Simulation summary

Compound; Space group; System; Method; Remark; Result
TaSnSe2; P-6m2; -2.25% uniaxial strain along [1-100]; v2-sregTM; -; "density of states within about 0.2 eV of the Fermi level 0.394 states/eV per atom; mean Fermi velocity 5.306 10⁵ m/s"
rocksalt HfC; Fm-3m; +3% biaxial strain in the (111) plane; SG4; -; lowest optical phonon at the zone centre (negative if imaginary) 393.6 cm⁻¹
Ag2Zn; I4/mmm; +2.4% biaxial strain in the (100) plane, other dimensions held; optB88-vdW; doubtful: the differences between the cells may be largely numerical noise or rounding; lowest optical phonon at the zone centre (negative if imaginary) 68.91 cm⁻¹
Ga2PbBr6; R3; -3% biaxial strain in the (0001) plane; r²SCANh; -; computed smallest direct gap 3.646 eV